Simulation summary

| Compound | System | Functional | Remark | TS energy shift, covered minus clean surface, gas-referenced [eV] |
|---|---|---|---|---|
| reaction RuCp2* + O* → Ru(cyclo[CCHCHCHCH])(Cp)* + OH* on Ru(0001) precovered with 10.1 O per nm² | A = 1.59 nm² | optB88-vdW//rev-vdW-DF2 | the same calculation in rev-vdW-DF2 missed its lab check on clean surfaces' barriers; the clean surface was searched harder than the layer; it binds differently on the clean surface; the clean surface's cell may differ in width | 1.25 |